First-principles data

Al2CrMoO6 (P-3m1) | r²SCAN+U | crystallographic density Dx 4.94 g/cm3 | formation energy with respect to competing phases 27 meV/atom
LaLi3O12Ta2Ti2 (Pn-3) | HSE06 hybrid DFT | calculated smallest direct band-gap energy Eg,dir 3.93 eV | calculated energy gap including spin-orbit interaction 3.88 eV | crystallographic density Dx 6.26 g/cm3 | formation energy with respect to competing phases 42 meV/atom
Cd3Zn2TeSe4 (Imm2), (010) surface | r²SCAN+rVV10 | specific surface energy 0.45 J/m^2
Be3Br2I4 (I-42d) | HSE06+D3 | maximum phonon frequency ω_max at Γ (HSE06, no NAC) 543 1/cm | fraction of the total IR intensity in the strongest line (HSE06) 36 % | HSE06 integrated intensity of the strongest infrared band 1231 km/mol per formula unit | volume-normalized sum of all IR mode intensities calculated with HSE06 13.37 km/mol per Å³
double perovskite strontium aluminum tantalate (Fm-3m), (210) face | r2SCAN meta-GGA | specific surface energy 1.58 J/m^2
ordered InAs0.25P0.75 (P-43m), temperature: 300 | Boltzmann equation in PET-MAD, on a structure that the potential relaxed and DFT didn't | average κL at 300 K (MLIP, BTE) 42.17 W m⁻¹ K⁻¹ | largest principal value of the lattice thermal conductivity tensor at 300 K (machine learning interatomic potential, phonon BTE) 42.17 W m⁻¹ K⁻¹ | Boltzmann-transport lattice thermal conductivity κl along the poorest-conducting direction at 300 K from a machine-learned force field 42.17 W m⁻¹ K⁻¹ | lattice thermal conductivity anisotropy ratio κ_max/κ_min at 300 K (BTE, machine-learned potential) 1.00 | average lattice thermal conductivity without isotope scattering at 300 K from the Boltzmann transport equation with a machine-learned interatomic potential 42.32 W m⁻¹ K⁻¹ | avg. phonon linewidth/frequency (300 K, BTE, ML potential) 0.69 %
I2Mg4Te3 (I-4m2) | HSE06 hybrid DFT | calculated band-gap energy 3.58 eV
N7Sc8 (Fm-3m), wavelength: 555, thickness: 200 | DFT (PBEsol) | colour coordinate b* 0.0 | chroma 1 | total solar absorptance of a smooth, flat surface 67 % | daylight transmittance at a film thickness of 200 nm 1 % | energy width of the hyperbolic regime 0.00 eV | reflectance contrast between polarisations at 555 nm 0 points
Pr4Si5Zn3 (P-6m2) | r2SCAN meta-GGA | intrinsic resistivity at 300 K 40.9 micro-ohm cm
ordered Rb0.5K0.5Te (P-62m) | r²SCAN+rVV10 | crystallographic density Dx 3.55 g/cm3 | formation energy with respect to competing phases 37 meV/atom | atomization energy per atom 2.68 eV atom⁻¹
chalcopyrite silver aluminium diselenide, wavelength: 355, thickness: 2000, diameter: 80, bias: 5, gap: HSE06, bands: semilocal | HSE06, with r²SCAN's spin-orbit correction | calculated band gap energy Eg of the photodiode material 2.27 eV
Ca2Mg2Zn15 (R-3m) | r2SCAN meta-GGA | crystallographic density Dx 5.90 g/cm3 | formation energy with respect to competing phases 29 meV/atom | atomization energy per atom 1.76 eV atom⁻¹ | DOS at EF 0.33 per eV per atom
Al2Rh4O9 (P-3c1) | HSE06 hybrid DFT | formation enthalpy -1.60 eV atom⁻¹
Ni5Sb4Se (P63/mmc) | r2SCAN meta-GGA | calculated band-gap energy 0.00 eV
Ca3Li4O5 (R-3m) | r2SCAN meta-GGA | net magnetic moment μ 0.00 μB/atom
AsHgNaS4 (I-4) | r²SCAN+rVV10 | formation enthalpy -0.42 eV atom⁻¹